Simulation summary

initially clean Rh(100) after adsorption of 20.9 F atoms per nm², 1.15 nm² slab cell; r²SCAN+rVV10 (remark: a rebuilt layer, which a real surface needn't reach; from a provisional projection; its electronic state is in doubt; r2SCAN+rVV10's magnetism here may be an artefact); initial (pre-modification) average ICOHP of the surviving Rh–Rh back bonds of a lifted surface Rh that gains 6 F from the added atoms: -1.44 eV; bond-averaged ICOHP of the back bonds to Rh left intact by the modification (modified surface, outwardly displaced surface Rh bound to 6 added F): -0.04 eV